- RuRh4Ni5 [P3m1]: TM net magnetization 0.41 μB per atom
- monoclinic Cr7S8 [C2/m, #12]: HSE06 hybrid DFT (remark: not the ground state) net magnetization 1.51 μB per atom
- Ta2Ag9Ni [P4/mmm]: EV93 (remark: doubtful: a missing or small moment may come from starting with too little spin, or none) net magnetization 0.00 μB per atom
- tetragonal Co2Y2O5 [P42/m, #84]: PBEsol+SOC net magnetization 0.22 μB per atom
- Cs2NaTbCl6 [Fm-3m]: DFT (PBEsol) net magnetization 0.60 μB per atom
- tetragonal PbMn2YSi [I4mm, #107]: DFT-LDA (remark: not the ground state) net magnetization 0.72 μB per atom
- monoclinic Ti2MnSe4 [C2/m, #12], spins up-up-down: r2SCAN meta-GGA net magnetization 0.13 μB per atom
- Mg4Fe6MoO16 [Fmm2]: r2SCAN meta-GGA net magnetization 0.00 μB per atom
- rhombohedral Mn3W4 [R-3m, #166]: DFT-LDA net magnetization 0.56 μB per atom
- V3GeN2 [P63/mmc], on the lattice of Ti3GeN2: SOGGA11 net magnetization 0.01 μB per atom
- rhombohedral Zn5CdCuO7 [R3m, #160]: DFT (PBEsol) net magnetization 0.02 μB per atom
- orthorhombic FeB [Pnma, #62], spins ferromagnetic: BLYP net magnetization 0.56 μB per atom [experiment: FeB (Pnma): saturation moment per atom = 0.56 μB (extrapolated to 0 K)]
- B19 AuTi, -0.75% uniaxial strain along [010]: r2SCAN meta-GGA net magnetization 0.57 μB per atom
- full-Heusler InCo2Fe: DFT (PBEsol) net magnetization 1.27 μB per atom
- orthorhombic Au2NiCo3Mn2N [Fmm2, #42], -2.25% biaxial strain in the (001) plane: HSE06 hybrid DFT net magnetization 1.58 μB per atom
- trigonal MnMgTeO6 [P312, #149]: HSE06 hybrid DFT (remark: not the ground state) net magnetization 0.33 μB per atom
- monoclinic FeRuP2 [P21/m, #11], -0.5% biaxial strain in the (001) plane: r2SCAN meta-GGA net magnetization 0.11 μB per atom
- rhombohedral Mn2S3 [R-3c, #167], -1% biaxial strain in the (0001) plane: HSE06 hybrid DFT net magnetization 0.00 μB per atom
- tetragonal Ni9Mn2Sb [P4/mmm, #123]: N12 net magnetization 0.77 μB per atom
- PtCo3 [Pm-3m], -2.4% biaxial strain in the (110) plane, other dimensions held: DFT (PBEsol) net magnetization 1.31 μB per atom
- Ta2VS2Se4 [P3m1]: rev-vdW-DF2 net magnetization 0.09 μB per atom
- rhombohedral SnCr2C [R3m, #160]: r2SCAN meta-GGA net magnetization 1.22 μB per atom
- hexagonal NiMnGe [P63/mmc, #194]: DFT (PBEsol) net magnetization 0.87 μB per atom
- tetragonal VTiF6 [I4/mmm, #139]: r2SCAN meta-GGA net magnetization 0.00 μB per atom
- FeNi7B4 [Cmm2]: r2SCAN meta-GGA net magnetization 0.24 μB per atom
- rhombohedral MnB2GeO6 [R-3, #148], spins alternating (10-11) planes: DFT (PBEsol) net magnetization 0.00 μB per atom
- cubic Fe2Nb [Fd-3m, #227]: DFT-LDA net magnetization 0.66 μB per atom
- trigonal CrTaTi4B4 [P3m1, #156]: DFT (PBEsol) net magnetization 0.13 μB per atom
- orthorhombic MnTe2 [Cmce, #64], +1.6% biaxial strain in the (001) plane: DFT-LDA net magnetization 0.77 μB per atom
- TiNbCo3Al3 [Pmm2], on the lattice of TiNbRu3Al3: DFT-LDA net magnetization 0.11 μB per atom
- trigonal ZnCoBa2O2S2 [P3m1, #156], on the lattice of Sr2CoZnO2S2: B3PW91 net magnetization 0.38 μB per atom
- rhombohedral Pd4Fe3 [R3, #146]: r2SCAN meta-GGA net magnetization 1.54 μB per atom